First-principles data

Q: What does r²SCAN molecular dynamics give for the recoil ejection of H from the surface of non-crystalline Al₂O₃ with OH, in reconstructed form (kick along the outward normal to the H atom, which has 1 H-O bond to the surface and is outermost, 1.11 nm² cell at 0 K) (remark: not checked against measurements; a weaker kick sends it skimming sideways, and might free it in the end; a learned potential made the glass)?
A: The minimum recoil energy for ejection is 6.72 eV and the recoil-threshold to frozen-atom-removal energy ratio is 1.22.

Task: estimate the r²SCAN molecular dynamics result for the recoil ejection of Ru from the surface of pristine ruthenium (101̄0) surface (kick along the outward normal to the Ru atom, which has 8 Ru-Ru bonds to the surface and is outermost, 0.92 nm² cell at 0 K) (remark: this method missed its lab check on differences between elements' cohesive energies; r2SCAN probably overstates the slab's magnetism).
Answer: minimum recoil energy for ejection 7.97 eV and recoil-threshold to frozen-atom-removal energy ratio 1.04

Q: What does r²SCAN molecular dynamics give for the recoil ejection of S from the surface of S-modified Mo(110) (3.6 S nm⁻² added to the bare surface) (kick along the outward normal to the S atom, which has 4 S-Mo bonds to the surface and is outermost, 0.84 nm² cell at 0 K) (remark: this method missed its lab check on differences between elements' cohesive energies)?
A: The minimum recoil energy for ejection is 6.87 eV and the recoil-threshold to frozen-atom-removal energy ratio is 1.04.

Task: estimate the r²SCAN molecular dynamics result for the recoil ejection of Ge from the surface of bare Ge(100)-p(2×2) surface with asymmetric dimers (kick 50° from the outward normal at a random open azimuth to the Ge atom, which has 3 Ge-Ge bonds to the surface and is outermost, 1.28 nm² cell at 0 K) (remark: this method missed its lab check on differences between elements' cohesive energies; a weaker kick sends it skimming sideways, and might free it in the end).
Answer: minimum recoil energy for ejection 10.7 eV and recoil-threshold to frozen-atom-removal energy ratio 2.07

Task: estimate the r²SCAN molecular dynamics result for the recoil ejection of InF from the surface of fluorinated bixbyite In2O3(111), with 3.4 bridging F per nm² (kick along the outward normal to the group InF as a whole with ligands that it shared with its neighbours, which has 3 In-O, 2 In-F and 2 F-In bonds to the surface and whose In lies 1.50 Å below the highest atom, 1.78 nm² cell at 0 K) (remark: not checked against measurements; it passes close to another atom; the threshold for a recoil of one of its atoms alone could be quite different).
Answer: critical recoil energy for the In to be ejected as InF₃ 12.6 eV

Task: estimate the r²SCAN molecular dynamics result for the recoil ejection of Cl from the surface of MgO(100), initially bare, with O swapped for 2 Cl at 0.7 nm⁻² (kick along the outward normal to the Cl atom, which has 2 Cl-Mg bonds to the surface and is outermost, 1.41 nm² cell at 0 K) (remark: not checked against measurements; it probably comes clear as an ion, and the cost of making it neutral is counted).
Answer: minimum recoil energy for ejection 5.19 eV and recoil-threshold to frozen-atom-removal energy ratio 0.96

Q: What does r²SCAN molecular dynamics give for the recoil ejection of Al from the surface of O-modified Al(111) (3.6 O nm⁻² added to the bare surface) (kick along the outward normal to the Al atom, which has 6 Al-Al and 2 Al-O bonds to the surface and lies 0.61 Å below the highest atom, 0.83 nm² cell at 0 K) (remark: this method missed its lab check on differences between elements' cohesive energies)?
A: The minimum recoil energy for ejection is 6.66 eV and the recoil-threshold to frozen-atom-removal energy ratio is 1.07.

Q: What does r²SCAN molecular dynamics give for the recoil ejection of GeHSiF3 from the surface of Si₀.₅Ge₀.₅(100)(2×1) with one H at each end of every dimer, after taking up 3.3 × 10¹⁴ HF/cm² (kick along the outward normal to the group GeHSiF3 as a whole, which has 2 Ge-Ge bonds to the surface and whose Ge lies 3.13 Å below the highest atom, 1.22 nm² cell at 0 K) (remark: not checked against measurements; may be off, as the trajectory didn't conserve energy well; may be lower, as a weaker kick's trajectory was cut short; the threshold for a recoil of one of its atoms alone could be quite different)?
A: The minimum recoil energy for ejection is 6.12 eV and the recoil-threshold to frozen-atom-removal energy ratio is 1.43.